According to r2SCAN, the (110) surface of TiCu2Al [P4mm] (10.3 Å film) has a surface energy per unit area of 1.70 J/m^2.

At the PBE level, the (110) face of ordered LiMg0.5Cd0.5 [Fm-3m, no. 225] (film thickness 4.7 Å) shows a surface energy per unit area of 0.59 J/m^2.

At the PBE level, the (100) face of FeNiRbAs2 [I-4m2, no. 119] (film thickness 7.6 Å) (remark: doubtful) shows a surface energy per unit area of 0.77 J/m^2.

According to PBEsol, the (111) face of bcc In (film thickness 5.5 Å) (remark: doubtful: it includes the strain energy of another functional's geometry) has a surface energy per unit area of 0.45 J/m^2. Measurements on In (I4/mmm) find a mean surface energy of 0.674 J/m² (high temperature, near melting point).

According to r2SCAN, the (001) face of Sn4Pt [Ccce, no. 68] (film thickness 6.4 Å) has a surface energy per unit area of 0.62 J/m^2.

According to optB88-vdW, the (100) face of NbTi3N4 [I4/mmm, no. 139] (film thickness 4.3 Å) (remark: doubtful: it includes the strain energy of another functional's geometry) has a surface energy per unit area of 1.61 J/m^2.

At the PW91 level, the (11-20) face of ordered FeNiAs0.5P0.5 [R-3m, no. 166] (film thickness 3.7 Å) (remark: doubtful: it includes the strain energy of another functional's geometry) shows a surface energy per unit area of 1.27 J/m^2.

According to PBEsol, the (11-20) face of ordered In0.75Al0.25N [P3m1, no. 156] (film thickness 6.9 Å) has a surface energy per unit area of 1.38 J/m^2.

At the PBE level, the (001) face of AuPt3 [C2/c, no. 15] (film thickness 9.1 Å) shows a surface energy per unit area of 1.53 J/m^2.

According to PBE, the (100) surface of ScSnSe2I [I-4m2] (4.5 Å film) has a surface energy per unit area of 0.17 J/m^2.

At the LDA level, the (010) face of GeSi2N4 [P2_1/m, no. 11] (film thickness 5.9 Å) shows a surface energy per unit area of 2.74 J/m^2.

According to PBEsol+D3(BJ), the (11-20) face of ordered In0.5Ga0.5As0.5Sb0.5 [R3m, no. 160] (film thickness 8.8 Å) (remark: doubtful: it includes the strain energy of another functional's geometry) has a surface energy per unit area of 0.76 J/m^2.

At the PBEsol level, the (010) surface of IrCu5Al4 [C2/m] (6.0 Å film) shows a surface energy per unit area of 1.58 J/m^2.

According to SevenNet-l3i5 (machine-learned potential), the (001) face of rutile GeO2 [P4_2/mnm, no. 136] (film thickness 7.3 Å) has a surface energy per unit area of 1.93 J/m^2.

According to MEAM (force field), the (111) face of Ir (film thickness 6.7 Å) has a surface energy per unit area of 2.84 J/m^2.

At the SevenNet-l3i5 (machine-learned potential) level, the (11-20) face of hexagonal WC [P-6m2, no. 187] (film thickness 7.3 Å) shows a surface energy per unit area of 4.99 J/m^2. Experimentally, WC (P-6m2) has a mean surface energy of 2.8 J/m².

According to PBEsol, the (100) surface of Ga4AlP4As [Imm2] (7.8 Å film) has a surface energy per unit area of 0.85 J/m^2.

According to SevenNet-l3i5 (machine-learned potential), the (010) surface of Au2O3 [Fdd2] (13.0 Å film) has a surface energy per unit area of 0.84 J/m^2.

According to PBEsol, the (11-20) surface of Hf2Ti2C3N [R-3m] (6.3 Å film) has a surface energy per unit area of 3.41 J/m^2.

At the PET-MAD-S 1.6 (machine-learned potential) level, the (100) surface of WMo [Cmmm] (9.4 Å film) shows a surface energy per unit area of 3.84 J/m^2.

At the MACE-MPA-0 (machine-learned potential) level, the (10-10) face of WP [P6_3mc, no. 186] (film thickness 7.8 Å) shows a surface energy per unit area of 0.17 J/m^2.

At the RPBE level, the (111) face of face-centered cubic Co (film thickness 18.3 Å) shows a surface energy per unit area of 1.88 J/m^2. Measurements on Co (Fm-3m) find a mean surface energy of 2.282 J/m² (high temperature, near melting point).

According to LDA, the (010) surface of Pb3Sn2S5 [C2/m] (11.7 Å film) has a surface energy per unit area of 0.27 J/m^2.

At the PBEsol level, the (100) face of HfSi4C5 [I-4, no. 82] (film thickness 14.1 Å) shows a surface energy per unit area of 3.69 J/m^2.